First-principles data

| Formula | System | Method | Remark | Band position (harmonic approximation) [cm-1] |
|---|---|---|---|---|
| α-cristobalite SiO2(101) with 4.9 single silanols per nm² | band of the bend of OH bonded to Si (the highest in wavenumber of 3 such; one mode per cell) at the reacting site after the step O-Ru(C5H5)(CO)2* + H2O → O-Ru(OH)(CO)2* + CpH (earlier: RuCpEt(CO)2 binds at O-H and loses Et as C2H6), 1.6 nm² cell | DFT (PBEsol) | such values missed their lab check in r2SCAN+rVV10; the product may have lower forms | 1258 |